Calculated properties

Compound, Symmetry, Theory, Result
orthorhombic MgB2C2, "Cmce, orthorhombic", the RPA on formation and cohesion (on r²SCAN's orbitals), RPA cohesive energy 5.61 eV per atom; RPA formation energy -0.26 eV per atom
Sr2RhSe3F, C2/m, r2SCAN, magnetic moment per atom 0.00 μB per atom